Calculated properties

## Ba<sub>2</sub>TiSnO<sub>6</sub> in P4/mmm, (110) biaxial strain, ε = +3%
GGA-PBEsol results
mean in-plane stress, positive in tension: 8.328 GPa

## Zn<sub>3</sub>SSe<sub>2</sub> in I-4m2, uniaxial [001] strain of -1%
GGA-PBEsol results
lowest optical phonon at the zone centre (negative if imaginary): 60.37 cm⁻¹

## YNbSe<sub>2</sub>Te<sub>2</sub> in P-6m2
PBE+D3(BJ) results
density: 6.295 g/cm³
mean distance to the nearest neighbour: 2.812 Å
lattice constant a: 3.855 Å
lattice constant c: 12.19 Å
mean distance from the Nb site to its 6 nearest neighbours: 2.824 Å

## Mo2SSe3 in P3m1
LDA results
computed band gap: 0.60 eV

## rhombohedral Mg₂AsBr in R3m, #160
MACE-MPA-0 (machine-learned potential) results
bulk modulus: 30 GPa

## TiZn<sub>2</sub> in Fd-3m, Fd-3m symmetry before optimization
GGA-PBEsol results
density of states within about 0.4 eV of the Fermi level: 0.741 states/eV per atom
spin polarisation near the Fermi level: -13.81 %
largest spin moment on one atom: 0.770 μB
energy relative to the P63/mmc structure: -17.41 meV/atom

## Li3CuB4C4 in P2/m, -1.5% uniaxial strain along [001]
PBEsol0 results
remark: doubtful: the step to a band edge, which was taken from another method's bands, may not hold here
computed smallest direct gap: 1.389 eV

## CoRu in Pmm2
GGA-PBEsol results
net magnetic moment: 0.23 μB/atom

## HfZrNi<sub>6</sub> in P-6m2, uniaxial [11-20] strain of +2%
GGA-PBEsol results
density of states within about 0.2 eV of the Fermi level: 0.272 states/eV per atom

## In<sub>2</sub>AlGaO<sub>6</sub> in Cm, +1.5% (001) biaxial strain, out-of-plane dimension fixed
PBE0@PBE results
computed band gap: 4.28 eV

## SnSi3C2Ge2 in Pm, +1.2% shear strain between [001] and [010]
PET-MAD-S 1.6 (machine-learned potential) results
energy relative to the unstrained cell: 0.456 meV/atom
shear stress: 0.765 GPa

## TaNbN<sub>2</sub> in P-6, (0001) biaxial strain, ε = -0.8%
PET-OMat-S (machine-learned potential) results
energy relative to the unstrained cell: 2.970 meV/atom
mean in-plane stress, positive in tension: -5.143 GPa

## Zn<sub>6</sub>S<sub>4</sub>SeTe in P3m1
GGA-PBEsol results
formation energy: -0.69 eV/atom

## Pb4SSeTe2 in C2/m
PET-OMAD-S (machine-learned potential) results
volume: 30.1 Å³/atom

## SnGe in R3m, -0.8% biaxial strain in the (0001) plane
GFN1-xTB (tight binding) results
energy relative to the unstrained cell: 1.017 meV/atom
mean in-plane stress, positive in tension: -0.760 GPa

## C40 NbSi<sub>2</sub> in P6<sub>4</sub>22, uniaxial [1-100] strain of -1.5%
PET-OMat-S (machine-learned potential) results
energy relative to the unstrained cell: 3.064 meV/atom
uniaxial stress, positive in tension: -4.552 GPa

## ZnCl<sub>2</sub>, freestanding sheet, isotropic in-plane strain of +1%
HSE06@PBE results
electron affinity: 3.14 eV

## NbMoS<sub>4</sub> in R3m, +1.6% axial strain along [1-100] at fixed cross-section
PBE+D3(BJ) results
mean distance to the nearest neighbour: 2.433 Å
shortest distance from S to its first shell of neighbours: 2.415 Å
longest distance from S to its first shell of neighbours: 2.462 Å

## Ni3Ag3Sn2 in Pm
LAK results
remark: doubtful: it includes the strain energy of another functional's geometry
formation energy: 0.19 eV/atom

## ZrGeSiO<sub>6</sub> in P2, P = 10 GPa
r²SCAN results
remark: doubtful
hole mass (harmonic mean over directions): 2.527 m_e

## In<sub>2</sub>PAs in P-4m2, uniaxial [001] strain of -1%
HSE results
computed smallest direct gap: 0.700 eV

## LaLi<sub>2</sub>In in Fm-3m, P = 1 GPa
AM05 results
density of states within about 0.2 eV of the Fermi level: 0.271 states/eV per atom
mean Fermi velocity: 3.713 10⁵ m/s

## ZrWAg2S4 in P3m1, at 1 GPa
vdW-DF results
volume: 20.0 Å³/atom

## KMgScN<sub>2</sub> in P-4m2, uniaxial [001] strain of +1.6%
PBE+rVV10L results
lowest optical phonon at the zone centre (negative if imaginary): 50.48 cm⁻¹